Computed values

DFT-r2SCAN gives a neutral Ga vacancy in MnGaGe in I4/mmm (30-atom supercell) an electronic DOS in a window of about ±0.4 eV centered on the Fermi energy of 0.487 states/eV per atom, an electron spin polarization in an energy window around E<sub>F</sub> of -23.37 %, a total spin magnetic moment of the cell of 31.44 μB and a largest atomic spin magnetic moment of 3.405 μB.
DFT-HSE06 gives a Ca-on-Mg substitution (11-fold site) in BaMg<sub>6</sub>Ag<sub>4</sub> in P-6m2 (1 out of 18) an electronic DOS in a window of about ±0.4 eV centered on the Fermi energy of 0.473 states/eV per atom.
DFT-r2SCAN gives a neutral Ni vacancy (site 2 of 5) in MoNi14Ge in P4/mmm (32-atom cell) an electronic DOS in a window of about ±0.4 eV centered on the Fermi energy of 0.956 states/eV per atom, an electron spin polarization in an energy window around E<sub>F</sub> of -52.96 %, a total spin magnetic moment of the cell of 11.7 μB and a largest atomic spin magnetic moment of 0.908 μB.
DFT-r2SCAN predicts that V<sub>4</sub>Fe<sub>3</sub>Co in P4/mmm (remark: doubtful) has an electronic DOS in a window of about ±0.4 eV centered on the Fermi energy of 0.889 states/eV per atom, an electron spin polarization in an energy window around E<sub>F</sub> of 38.80 % and a largest atomic spin magnetic moment of 2.337 μB.
DFT-r2SCAN predicts that a Be-on-Si substitution in fluorite-type cobalt disilicide (1 out of 32) has an electronic DOS in a window of about ±0.4 eV centered on the Fermi energy of 0.394 states/eV per atom.
DFT-r2SCAN gives a neutral H interstitial in Ca<sub>5</sub>Mg in P-6m2 (24-atom supercell) an electronic DOS in a window of about ±0.4 eV centered on the Fermi energy of 1.029 states/eV per atom.
DFT-PBEsol predicts that a Ru-on-Ir substitution in Ba<sub>2</sub>IrBiN in P4/mmm (1 out of 6) has an electronic DOS in a window of about ±0.4 eV centered on the Fermi energy of 0.465 states/eV per atom.
vdW-DF-cx gives PtNi<sub>2</sub>Te<sub>3</sub>S<sub>3</sub> in R3 an electronic DOS in a window of about ±0.4 eV centered on the Fermi energy of 0.450 states/eV per atom.
r²SCAN+SOC gives Hf<sub>2</sub>Ta<sub>2</sub>C<sub>3</sub> in P-1 an electronic DOS in a window of about ±0.4 eV centered on the Fermi energy of 0.266 states/eV per atom.
HSE03 gives Mg<sub>5</sub>Au<sub>6</sub>Ga in C2/m (remark: doubtful) an electronic DOS in a window of about ±0.4 eV centered on the Fermi energy of 0.287 states/eV per atom.
optB88-vdW predicts that a Br-on-Se substitution (site 7 of 7) in Pt<sub>3</sub>ZrTeSe<sub>7</sub> in P3m1 (1 out of 21) has an electronic DOS in a window of about ±0.4 eV centered on the Fermi energy of 0.303 states/eV per atom.
N12 gives Si substituting for Se (site 1 of 2) in TaSe2 in Cm (1 in 24) an electronic DOS in a window of about ±0.4 eV centered on the Fermi energy of 0.521 states/eV per atom.
DFT-HSE06 gives SnSi<sub>2</sub>Ge<sub>3</sub> in P2<sub>1</sub> an electronic DOS in a window of about ±0.4 eV centered on the Fermi energy of 0.037 states/eV per atom.
SOGGA predicts that CaPdRuGe<sub>2</sub> in I-4m2 has an electronic DOS in a window of about ±0.4 eV centered on the Fermi energy of 0.420 states/eV per atom.
optB88-vdW predicts that SrAuSi in P-3m1 has an electronic DOS in a window of about ±0.4 eV centered on the Fermi energy of 0.628 states/eV per atom.
DFT-HSE06 predicts that a Cu-on-Co substitution in TiIrCo<sub>4</sub> in F-43m (1 out of 16) has an electronic DOS in a window of about ±0.4 eV centered on the Fermi energy of 0.384 states/eV per atom, an electron spin polarization in an energy window around E<sub>F</sub> of -2.85 %, a total spin magnetic moment of the cell of 32.91 μB and a largest atomic spin magnetic moment of 2.249 μB.